First-principles data

| crystal | case | functional | remark | infrared intensity per cell for polarization perpendicular to the surface [km/mol] |
|---|---|---|---|---|
| OH-terminated α-cristobalite SiO2(101) with 4.9 single Si-OH groups per nm² | band of the Si-O stretch of OH bonded to Hf and Si (mixed with the torsion of OH bonded to Si; 2 modes per cell) at the reacting site before the step Hf-O-H* + InMe3 → Hf-O-InMe2* + CH4 (earlier: HfCl4 binds at O-H and loses Cl as HCl, then H2O replaces the grafted group's Cl with OH, releasing HCl (three times)), 1.6 nm² cell | DFT-PBEsol | not checked against measurements | 55 |